DFT results

We ran HSE06 on the Mn_Ge defect in α-germanium monotelluride and found that its distance from the Mn atom to its nearest neighbour, Te (charge 0) is 2.85 Å and its displacement of the Mn atom from the lattice site (charge 0) is 0.14 Å.